DFT results

At the r2SCAN+rVV10 shifted to the HSE06 gap level, CuCaNa2Br5 (Cmc2_1, #36) shows a long-wavelength refractive index of 1.81, an electronic dielectric constant of 3.26, an index of refraction n for 589 nm light of 1.84, a Δn (long-wavelength limit) of 0.014, a birefringence at 589 nm of 0.017 and an Abbe number of 31.

According to r2SCAN+U shifted to the HSE06 gap, VZnMg6O8 (P4/mmm, #123) has a long-wavelength refractive index of 1.81, an electronic dielectric constant of 3.29, an index of refraction n for 589 nm light of 1.84, a Δn (long-wavelength limit) of 0.012, a birefringence at 589 nm of 0.015 and an E_onset (direct absorption, α = 1/μm) of 4.65 eV.